Simulation summary

According to r2SCAN+U+rVV10, MgTiI4 (P2/m, #10) has a ΔH_f of -1.1 eV per atom.
According to DFT (r2SCAN), Y10FeAl3 (P6_3/mmc, #194) has a ΔH_f of -0.2 eV per atom.
At the DFT (r2SCAN) level, Ba2Au6SnSi (R-3m, #166) shows a ΔH_f of -0.5 eV per atom.
According to r2SCAN+rVV10, BiSb5 (Cc) has a ΔH_f of 0.0 eV per atom.
At the DFT (r2SCAN) level, CaAl2 (P6_3/mmc, #194) shows a ΔH_f of -0.3 eV per atom. When CaAl2 (Fd-3m) is measured, the formation enthalpy is -100 kJ/mol.
At the DFT (r2SCAN) level, Ti3Nb3Ge2Si (P-62m, #189) shows a ΔH_f of -0.7 eV per atom.
According to DFT (r2SCAN), Hf2Ni3Cu4 (C2/m) has a ΔH_f of -0.3 eV per atom.
According to r2SCAN+U, SrNp(PO4)2 (Cmce, #64) has a ΔH_f of -3.1 eV per atom.
At the DFT (r2SCAN) level, Pr7Co6Al7 (P4/mbm, #127) shows a ΔH_f of -0.3 eV per atom.
At the DFT (r2SCAN) level, Zr4ZnC2S (P-6m2, #187) shows a ΔH_f of -1.1 eV per atom.
According to r2SCAN+rVV10, Na4AgBr5 (R-3m, #166) has a ΔH_f of -1.5 eV per atom.
According to DFT (r2SCAN), LaRh3Sn2 (P6mm, #183) has a ΔH_f of -0.8 eV per atom.